First-principles data

Compound, Symmetry, System, Theory, Remark, Result
SiO2, "Cmcm, No. 63", +1% equibiaxial strain in (100), Tersoff (force field), -, total energy per atom referenced to zero strain 1.464 meV atom⁻¹; mean in-plane stress (negative in compression) 1.207 GPa
ScInAlN3, "P3m1, No. 156", -0.5% equibiaxial strain in (0001), WC, -, total energy per atom referenced to zero strain 0.919 meV atom⁻¹; mean in-plane stress (negative in compression) -2.500 GPa
YNbO4, "I-4m2, No. 119", +2.4% equibiaxial strain in (100), MACE-MPA-0 (machine-learned potential), -, total energy per atom referenced to zero strain 12.04 meV atom⁻¹; mean in-plane stress (negative in compression) 4.987 GPa
rutile SnO2, -, +2% equibiaxial strain in (001), PBE+D3(BJ), -, total energy per atom referenced to zero strain 8.348 meV atom⁻¹; mean in-plane stress (negative in compression) 5.307 GPa
Al2AsP, "P3m1, No. 156", +1.5% equibiaxial strain in (10-10), GFN1-xTB (tight binding), -, total energy per atom referenced to zero strain 3.827 meV atom⁻¹; mean in-plane stress (negative in compression) 1.873 GPa
Mg2Zn5O7, "R3m, No. 160", "under biaxial strain of +1% in the (10-10) plane, other dimensions fixed", MACE-MPA-0+D3(BJ) (machine-learned potential), -, total energy per atom referenced to zero strain 2.278 meV atom⁻¹; mean in-plane stress (negative in compression) 2.944 GPa
Th3Al2, "P4/mbm, No. 127", +1.5% equibiaxial strain in (001), PET-MAD-S 1.6 (machine-learned potential), -, total energy per atom referenced to zero strain 0.849 meV atom⁻¹; mean in-plane stress (negative in compression) 0.436 GPa
Hf4Co7Ge6, Im-3m, -2.4% biaxial strain in the (110) plane, PET-OMat-S (machine-learned potential), -, total energy per atom referenced to zero strain 18.71 meV atom⁻¹; mean in-plane stress (negative in compression) -9.013 GPa
BaSiO3, "Amm2, No. 38", -1% equibiaxial strain in (001), RPBE, -, total energy per atom referenced to zero strain 1.814 meV atom⁻¹; mean in-plane stress (negative in compression) -2.108 GPa
WMoS2Se2, "P-3m1, No. 164", uniaxially strained by +1% along [1-100], PBE+D3(BJ), -, total energy per atom referenced to zero strain 1.096 meV atom⁻¹; σ_uniaxial (tensile > 0) 1.999 GPa
3C-SiC, -, +0.5% equibiaxial strain in (001), PET-MAD-S 1.6 (machine-learned potential), -, total energy per atom referenced to zero strain 0.630 meV atom⁻¹; mean in-plane stress (negative in compression) 1.936 GPa
W3MoGe2Si6, "C2/m, No. 12", -1% equibiaxial strain in (100), PET-OMat-S (machine-learned potential), -, total energy per atom referenced to zero strain 3.916 meV atom⁻¹; mean in-plane stress (negative in compression) -4.552 GPa
PdPtNi2O4, "C2/m, No. 12", "under biaxial strain of +2.4% in the (100) plane, other dimensions fixed", LDA, doubtful, total energy per atom referenced to zero strain 15.40 meV atom⁻¹
Sn2GeTe3, P-3m1, +2.4% shear strain between [1-100] and [0001], optB88-vdW, -, total energy per atom referenced to zero strain 2.520 meV atom⁻¹; shear stress τ 1.043 GPa
Heusler MnNi2Sn, -, uniaxially strained by -1% along [110], MACE-MPA-0 (machine-learned potential), -, total energy per atom referenced to zero strain 0.368 meV atom⁻¹; σ_uniaxial (tensile > 0) -0.806 GPa
AlVRe2, F-43m, +3% uniaxial strain along [001], GGA-PBE, doubtful: it includes the strain energy of another functional's geometry, total energy per atom referenced to zero strain 1.343 meV atom⁻¹
HfZr2TiO8, P2/m, +2% biaxial strain in the (001) plane, r²SCAN, -, total energy per atom referenced to zero strain 9.278 meV atom⁻¹; mean in-plane stress (negative in compression) 6.084 GPa
AuAg3, "Cmmm, No. 65", "ε = +3% along [001], all other strain components zero", EAM (force field), -, total energy per atom referenced to zero strain 7.185 meV atom⁻¹; σ_uniaxial (tensile > 0) 4.226 GPa
Mn2PtPd, "Pmmm, No. 47", uniaxially strained by +1.2% along [100], PET-OMat-S (machine-learned potential), doubtful: it relaxed to a cell whose proportions differ from the given one's by over 8%, total energy per atom referenced to zero strain 0.609 meV atom⁻¹; σ_uniaxial (tensile > 0) 0.972 GPa
TaNbO5, "Cm, No. 8", strained +4.5% in shear between [100] and [010], GGA-PBE, -, total energy per atom referenced to zero strain 2.126 meV atom⁻¹; shear stress τ 1.053 GPa
Ti2HfCN2, P3m1, "+2.4% biaxial strain in the (0001) plane, other dimensions held", PET-OMat-S (machine-learned potential), -, total energy per atom referenced to zero strain 21.87 meV atom⁻¹; mean in-plane stress (negative in compression) 13.14 GPa
SnSi4Ge5, "Cm, No. 8", +2.4% equibiaxial strain in (010), PET-OMat-S (machine-learned potential), -, total energy per atom referenced to zero strain 11.86 meV atom⁻¹; mean in-plane stress (negative in compression) 3.266 GPa
Ga3AlP2As2, Cm, -1.5% uniaxial strain along [001], GFN1-xTB (tight binding), -, total energy per atom referenced to zero strain 1.401 meV atom⁻¹; σ_uniaxial (tensile > 0) -1.349 GPa
In6PAs4Sb, "Pm, No. 6", -1% equibiaxial strain in (001), PET-OMAD-S+D3(BJ) (machine-learned potential), -, total energy per atom referenced to zero strain 1.902 meV atom⁻¹; mean in-plane stress (negative in compression) -1.122 GPa